LAK on r2SCAN geometries predicts that an O atom (bonded to 3 In and 1 Ga; 3.28 Å from the defect) at an O vacancy (charge 0; the missing O was bonded to 1 In, 1 Ga and 1 Zn; nearest metals Zn at 1.5 Å, Ga at 1.7 Å, In at 2.1 Å, Ga at 2.9 Å and Zn at 3.5 Å) in amorphous mixed oxide of indium, gallium and zinc in the atomic proportions 2:1:1 (remark: such values missed their lab check; a learned potential made the glass) has an oxygen-17 quadrupolar coupling C_Q of -2.18 MHz.